Calculated properties

CrTa17N9 in Cm was studied in PBEsol+DMFT at 600 K, paramagnetic, where its instantaneous local moment by DMFT equals 3.02 μB, its lasting local moment by DMFT equals 2.54 μB and its paramagnet's gap by DMFT equals 0.0 eV.